DFT results

r²SCAN+rVV10 predicts that monoclinic AsTe₆Ti₂ in C2/m, #12 has an average volume per atom of 28.7 Å3/atom.
r²SCAN+rVV10 predicts that triclinic C₂₀H₁₆Br₂CuN₈S₂ in P1̄, #2 has an average volume per atom of 11.2 Å3/atom.
r²SCAN gives tetragonal Cs₂F₅Y in P4/mmm, #123 an average volume per atom of 25.2 Å3/atom.
r²SCAN gives orthorhombic NiPt₄V₃ in Pmmm, #47 an average volume per atom of 14.0 Å3/atom.
r²SCAN predicts that orthorhombic In₃La₂Sn in Pmm2, #25 has an average volume per atom of 29.4 Å3/atom.
r²SCAN+rVV10 predicts that orthorhombic selenium monosulfide (SeS) in Fddd, #70 has an average volume per atom of 35.5 Å3/atom.
r²SCAN predicts that tetragonal IrZr₂ in I4/mcm, #140 has an average volume per atom of 20.4 Å3/atom.
r²SCAN predicts that tetragonal Ga₅NpPt in P4/mmm, #123 has an average volume per atom of 18.4 Å3/atom.
r²SCAN+rVV10 gives NaTlTeCl6 in P-31c an average volume per atom of 30.6 Å3/atom.
r²SCAN+rVV10 predicts that rhombohedral CeRbSSe in R3m, #160 has an average volume per atom of 31.2 Å3/atom.
r²SCAN gives tetragonal AgCu₄La₅ in P4/mmm, #123 an average volume per atom of 24.9 Å3/atom.
r²SCAN gives monoclinic K₄O₅Ru in C2, #5 an average volume per atom of 17.9 Å3/atom.
r²SCAN+rVV10 predicts that K2Pu3Cl8 in C2/m has an average volume per atom of 30.4 Å3/atom.
r²SCAN predicts that tetragonal Au₂NiPd in P4/mmm, #123 has an average volume per atom of 15.1 Å3/atom.
r²SCAN gives tetragonal InMg₃Pt₄ in I4/mmm, #139 an average volume per atom of 16.0 Å3/atom.
r²SCAN gives orthorhombic AlLaMg₂ in Cmcm, #63 an average volume per atom of 25.4 Å3/atom.